Computed values

TaPd5Si in P4/mmm | HSE06 hybrid DFT | lowest optical phonon at the zone centre (negative if imaginary): 101.3 cm⁻¹
C16H15 in P-1, at 1.5 GPa | rVV10 | lowest optical phonon at the zone centre (negative if imaginary): 59.99 cm⁻¹
Pt3Cu2Zn3 in Immm | SevenNet-l3i5 (machine-learned potential) | lowest optical phonon at the zone centre (negative if imaginary): -57.01 cm⁻¹
Ga2AlAs3 in #119, +2.4% biaxial strain in the (001) plane | GFN1-xTB (tight binding) | lowest optical phonon at the zone centre (negative if imaginary): 61.83 cm⁻¹